vdW-DF2 run on Cu(111) with adsorbed OCH3 and no other surface species or termination layer, adsorbed without dissociation, 1.14/nm² finished: shortest bond from adsorbate O to surface Cu = 2.08 Å
r2SCAN+rVV10 run on BuPO3H2 adsorbed on bare Cu2O(111), adsorbed without dissociation, 0.81/nm² finished: shortest bond from adsorbate O to surface Cu = 1.82 Å, shortest H-bond length, O-H···O, measured from the adsorbate's H to the acceptor O = 1.62 Å, largest Δr(O–H) upon adsorption = 0.052 Å, largest Δr(P–O) upon adsorption = 0.046 Å